Calculated properties

When TMA on the clean Pd(111) surface (coverage 0.95 per nm², intact) is calculated with r²SCAN+rVV10 (remark: partly dissociated, with a bond stretched by over 18%), the surface distortion energy is 0.16 eV, the adsorbate deformation energy is 3.40 eV, the interaction energy (E_int) of the distorted fragments, adsorbate and surface is -5.93 eV and the nonlocal dispersion contribution to the adsorption energy is -0.57 eV.

When EtSH adsorbed on fluorinated α-Al2O3(0001), with 15.3 bridging F per nm² (coverage 0.73 per nm², intact) is calculated with r²SCAN+rVV10, the surface distortion energy is 0.01 eV, the adsorbate deformation energy is 0.00 eV, the interaction energy (E_int) of the distorted fragments, adsorbate and surface is -0.29 eV and the nonlocal dispersion contribution to the adsorption energy is -0.20 eV.

When CF3(ads) on a-SiO2, OH site density 4.1 /nm² (coverage 0.69 per nm², intact) is calculated with r²SCAN+rVV10 (remark: one small patch, and a learned potential made the glass; the surface is metastable, as it has a lower form; at best metastable, as a reacted form is lower in r2SCAN+rVV10), the surface distortion energy is 0.00 eV, the adsorbate deformation energy is 0.00 eV, the interaction energy (E_int) of the distorted fragments, adsorbate and surface is -0.36 eV, the nonlocal dispersion contribution to the adsorption energy is -0.23 eV, the change in zero-point vibrational energy on adsorption is 0.01 eV and the largest harmonic wavenumber of the adsorbed species is 1217 1/cm.

When Al(NMe2)3 adsorbed on bare CoSi2(111), ending in a Si-Co-Si trilayer (coverage 0.91 per nm², intact) is calculated with r²SCAN+rVV10, the surface distortion energy is 0.17 eV, the adsorbate deformation energy is 2.90 eV, the interaction energy (E_int) of the distorted fragments, adsorbate and surface is -6.53 eV and the nonlocal dispersion contribution to the adsorption energy is -0.86 eV.

We ran r²SCAN+rVV10 on CH2 adsorbed on Si(100)-(2×1), with one OH and one H on each dimer, and every OH on the same side of the row (coverage 0.85 per nm², intact) (remark: at best metastable, as a reacted form is lower in r2SCAN+rVV10; a bond of the surface opens) and found that its surface distortion energy is 2.88 eV, its adsorbate deformation energy is 0.31 eV, its interaction energy (E_int) of the distorted fragments, adsorbate and surface is -4.84 eV, its nonlocal dispersion contribution to the adsorption energy is -0.14 eV, its change in zero-point vibrational energy on adsorption is 0.22 eV and its largest harmonic wavenumber of the adsorbed species is 3074 1/cm.

We ran r²SCAN+rVV10 on CO on the fluorinated (111) surface of bixbyite In2O3 carrying 3.4 bridging F atoms per nm² (coverage 0.56 per nm², intact) (remark: a bond of the surface opens) and found that its surface distortion energy is 2.39 eV, its adsorbate deformation energy is 0.64 eV, its interaction energy (E_int) of the distorted fragments, adsorbate and surface is -3.55 eV, its nonlocal dispersion contribution to the adsorption energy is -0.20 eV, its change in zero-point vibrational energy on adsorption is 0.11 eV and its largest harmonic wavenumber of the adsorbed species is 1521 1/cm.

When HF adsorbed on Si0.5Ge0.5(100)-(2×1), with one H on each dimer atom (coverage 0.82 per nm², intact) is calculated with r²SCAN+rVV10 (remark: one random arrangement of the alloy), the surface distortion energy is 0.01 eV, the adsorbate deformation energy is 0.00 eV, the interaction energy (E_int) of the distorted fragments, adsorbate and surface is -0.25 eV, the nonlocal dispersion contribution to the adsorption energy is -0.08 eV, the change in zero-point vibrational energy on adsorption is 0.04 eV and the largest harmonic wavenumber of the adsorbed species is 3804 1/cm.

We ran r²SCAN+rVV10 on AlCl3 adsorbed on TiN(111), with a full layer of O in the places of the next N, and H on one O in three (coverage 1.08 per nm², intact) (remark: an idealized termination) and found that its surface distortion energy is 0.57 eV, its adsorbate deformation energy is 1.12 eV, its interaction energy (E_int) of the distorted fragments, adsorbate and surface is -4.23 eV, its nonlocal dispersion contribution to the adsorption energy is -0.41 eV, its change in zero-point vibrational energy on adsorption is 0.04 eV and its largest harmonic wavenumber of the adsorbed species is 673 1/cm.

When O2/OH:4H-SiC(0001), with each top-layer Si bonded to a single OH (coverage 1.02 per nm², intact) is calculated with r²SCAN+rVV10 (remark: an idealized termination), the surface distortion energy is 0.00 eV, the adsorbate deformation energy is 0.00 eV, the interaction energy (E_int) of the distorted fragments, adsorbate and surface is -0.13 eV, the nonlocal dispersion contribution to the adsorption energy is -0.08 eV, the change in zero-point vibrational energy on adsorption is 0.02 eV and the largest harmonic wavenumber of the adsorbed species is 1626 1/cm.

When Al(NMe2)3 adsorbed on bare Rh(111) (coverage 1.01 per nm², intact) is calculated with r²SCAN+rVV10, the surface distortion energy is 0.44 eV, the adsorbate deformation energy is 1.50 eV, the interaction energy (E_int) of the distorted fragments, adsorbate and surface is -5.75 eV and the nonlocal dispersion contribution to the adsorption energy is -1.24 eV.

We ran r²SCAN+rVV10 on HCl on amorphous HfO2 (6.7 F per nm²) (coverage 0.84 per nm², intact) (remark: one small patch, and a learned potential made the glass; the surface is metastable, as it has a lower form; at best metastable, as a reacted form is lower in r2SCAN+rVV10) and found that its surface distortion energy is 0.20 eV, its adsorbate deformation energy is 0.01 eV, its interaction energy (E_int) of the distorted fragments, adsorbate and surface is -0.85 eV, its nonlocal dispersion contribution to the adsorption energy is -0.15 eV, its change in zero-point vibrational energy on adsorption is 0.07 eV and its largest harmonic wavenumber of the adsorbed species is 2660 1/cm.

When TiBr4/W(110), clean surface (coverage 0.88 per nm², intact) is calculated with r²SCAN+rVV10 (remark: partly dissociated, with a bond stretched by over 18%; at best metastable, as a reacted form is lower in r2SCAN+rVV10), the surface distortion energy is 0.30 eV, the adsorbate deformation energy is 4.78 eV, the interaction energy (E_int) of the distorted fragments, adsorbate and surface is -9.44 eV, the nonlocal dispersion contribution to the adsorption energy is -1.00 eV, the change in zero-point vibrational energy on adsorption is 0.00 eV and the largest harmonic wavenumber of the adsorbed species is 295 1/cm.

We ran r²SCAN+rVV10 on atomic H adsorbed on bare NiSi(010), in the setting Pnma, whose b is the shortest axis (coverage 0.89 per nm²) (remark: the thin slab distorts; the surface is metastable, as it has a lower form) and found that its surface distortion energy is 0.08 eV, its interaction energy (E_int) of the distorted fragments, adsorbate and surface is -3.09 eV, its nonlocal dispersion contribution to the adsorption energy is -0.03 eV, its change in zero-point vibrational energy on adsorption is 0.20 eV and its largest harmonic wavenumber of the adsorbed species is 2089 1/cm.

We ran r²SCAN+rVV10 on AlMe2Cl adsorbed on bare bixbyite Y2O3(111) (coverage 0.52 per nm², intact) (remark: partly dissociated, with a bond stretched by over 18%) and found that its surface distortion energy is 0.77 eV, its adsorbate deformation energy is 1.49 eV, its interaction energy (E_int) of the distorted fragments, adsorbate and surface is -5.86 eV and its nonlocal dispersion contribution to the adsorption energy is -0.36 eV.

When C2H6 on a distorted clean cubic TaN(100) surface (coverage 0.65 per nm², intact) is calculated with r²SCAN+rVV10 (remark: the thin slab distorts; the surface is metastable, as it has a lower form), the surface distortion energy is 0.01 eV, the adsorbate deformation energy is 0.01 eV, the interaction energy (E_int) of the distorted fragments, adsorbate and surface is -0.38 eV and the nonlocal dispersion contribution to the adsorption energy is -0.23 eV.

When Hf(NMe2)4 adsorbed on hydroxylated monoclinic ZrO2(-111), with 4.5 bridging OH per nm² (coverage 0.75 per nm², intact) is calculated with r²SCAN+rVV10 (remark: a bond of the surface opens), the surface distortion energy is 1.29 eV, the adsorbate deformation energy is 2.87 eV, the interaction energy (E_int) of the distorted fragments, adsorbate and surface is -7.13 eV and the nonlocal dispersion contribution to the adsorption energy is -1.13 eV.